Simulation summary

r2SCAN meta-GGA predicts that SnAgMn₂S₄ [I4̄] has a mass density of 4.112 g/cc, a mean NN distance of 2.442 angstrom, a unit-cell parameter a of 5.689 angstrom, a unit-cell edge length c of 11.60 angstrom and an avg. NN distance at the S site (4 neighbors) of 2.482 angstrom.